monoclinic Fe₇Si₂O₁₂ (C2/c, no. 15)
functional: HISS
remark: doubtful
theoretical band gap E_g: 1.3 eV

monoclinic Pb₃S₂Te (C2/c, no. 15)
functional: LAK
remark: doubtful: it includes the strain energy of another functional's geometry
formation energy: -0.6 eV per atom

orthorhombic Tl₂AgSb (Amm2, no. 38)
functional: DFT (r2SCAN)
mean atomic volume: 29 Å^3/atom

trigonal Ta₃Ir₃Cu₄ (P3m1, no. 156)
functional: r2SCAN-L
electronic DOS in a window of about ±0.2 eV centered on the Fermi energy: 0.922 states/eV per atom

Ta7In (Cmmm)
functional: DFT-LDA
theoretical band gap E_g: 0.0 eV

monoclinic Ca₄HfZr₃S₁₂ (Pm, no. 6)
functional: hybrid DFT (HSE06)
density: 3.810 g/cm^3
average nearest-neighbor distance: 2.576 Å
lattice constant a: 8.363 Å
b-axis length: 3.719 Å
lattice constant c: 13.97 Å
lattice parameter β (conventional cell): 90.11 deg

orthorhombic C₁₄H₉I (Pnma, no. 62), at 1.5 GPa
functional: PET-OMAD-S+D3(BJ) (machine-learned potential)
lowest q = 0 optical phonon frequency ν_opt (minus sign if imaginary): 11.86 cm^-1

tetragonal Ti₃MnPd₄ (P4/mmm, no. 123), -2.4% biaxial strain in the (001) plane
functional: SG4
electronic DOS in a window of about ±0.2 eV centered on the Fermi energy: 0.643 states/eV per atom
strain energy E_s: 7.862 meV/atom
average in-plane stress (σ_xx + σ_yy)/2 (tensile > 0): -3.181 GPa

Ti2CuAl2 (R3m), +2% uniaxial strain along [0001], other dimensions held
functional: DFT (r2SCAN)
electronic DOS in a window of about ±0.2 eV centered on the Fermi energy: 0.718 states/eV per atom
strain energy E_s: 4.950 meV/atom
stress along the uniaxial loading direction (positive for tension): 4.902 GPa

hexagonal LuNiPb (P6₃mc, no. 186)
functional: PET-OMat-S (machine-learned potential)
stiffness matrix element C44: 49.49 GPa
Poisson's ratio (Hill): 0.312
polycrystalline longitudinal elastic wave velocity v_l: 3.268 km s⁻¹
transverse acoustic velocity v_T in polycrystalline form: 1.707 km s⁻¹
Debye temperature from elastic constants: 206.4 K

trigonal Mo₄SeTe₇ (P3m1, no. 156), -3.6% biaxial strain in the (0001) plane
functional: rev-vdW-DF2
remark: doubtful: two programs disagree under rev-vdW-DF2
effective mass of electrons: 0.46 mₑ

MoWZr2S8 (P3m1)
functional: GFN1-xTB (tight binding)
remark: doubtful: it relaxed to a cell whose proportions differ from the given one's by over 8%
mean atomic volume: 19 Å^3/atom

FePO4 (I41/a), at 6 GPa
functional: PBEsol+SOC
net spin moment: 0.8 μ_B/atom

rhombohedral Co₃Zn₄ (R3̄m, no. 166)
functional: AM05
net spin moment: 0.5 μ_B/atom

trigonal Mg₂Y₃Al (P3̄m1, no. 164)
functional: PET-OMat-S (machine-learned potential)
arithmetic mean of the Voigt and Reuss shear moduli: 30.31 GPa
polycrystalline Young's modulus (Hill): 74.71 GPa
stiffness matrix element C11: 99.40 GPa
stiffness matrix element C12: 25.44 GPa
stiffness matrix element C13: 14.75 GPa
stiffness matrix element C33: 110.1 GPa

trigonal NaPb₃Ta₂O₉ (P3̄m1, no. 164)
functional: hybrid DFT (HSE06)
formation energy: -1.8 eV per atom